{"compound": "Pt(111)/Pca2_1-Hf0.5Zr0.5O2(111)/Pt(111) junction in short circuit", "system": "6 cation planes thick, ordered alloy, fcc Pt strained to fit the film, abrupt single-domain model, polarization counted from cubic fluorite, polarized from bottom to top, with one O vacancy just above cation plane 5 from the bottom (by its place in the cubic fluorite), on a site that is fourfold in the bulk, one per 45 Å², neutral cell", "method": "r2SCAN+rVV10", "remark": "not checked against measurements; an electrode reconstructed", "uncorrected vacancy formation energy referenced to O2 at 0 K [eV]": 5.62, "electron donation from the defect to the bottom electrode (BE) atoms by Bader partitioning": 0.19, "net electrons gained by the top electrode's host atoms from the defect (QTAIM)": 0.58}
{"compound": "ferroelectric o-phase (Pca21) HfO2 (111) layer between two grounded Ru (0001) contacts", "system": "6 cation planes thick, hcp Ru strained to fit the film, abrupt single-domain model, polarization counted from cubic fluorite, polarized from bottom to top, with one O vacancy just under cation plane 2 from the bottom (by its place in the cubic fluorite), on a site that is fourfold in the bulk, one per 45 Å², neutral cell", "method": "PBEsol with a finer k-mesh on r2SCAN+rVV10 geometries", "remark": "not checked against measurements; includes a local reversal of the film's polarization", "uncorrected vacancy formation energy referenced to O2 at 0 K [eV]": 5.99}
{"compound": "a shorted capacitor of wurtzite Al0.67Sc0.33N (0001) between Pt(111) electrodes", "system": "8 cation planes thick, ordered alloy with zigzag chains of the rarer cation, fcc Pt strained to fit the film, abrupt single-domain model, polarized from bottom to top, with one N vacancy in the layer of cation plane 5 from the bottom, one per 55 Å², neutral cell", "method": "RPBE on r2SCAN+rVV10 geometries", "remark": "not checked against measurements", "uncorrected vacancy formation energy referenced to N2 at 0 K [eV]": 3.13}